| Formula | Symmetry | System | Method | Remark | Highest spin magnetic moment among all atomic sites [Bohr magnetons] | experimental value |
|---|---|---|---|---|---|---|
| K2MoCl6 | Fm-3m | - | GGA-PBEsol | doubtful | 1.610 | - |
| TlFe3O4 | I4/m | - | PBE+U | - | 3.760 | - |
| MnCu5O4 | Aea2 | - | r²SCAN | - | 4.350 | - |
| spinel Ni2GeO4 | - | under biaxial strain of -0.75% in the (001) plane | PBEsol0 | - | 1.697 | unstrained Ni2GeO4 (cubic, Fd-3m): ordered moment = 2.2 μB (for Ni, 4.2 K) |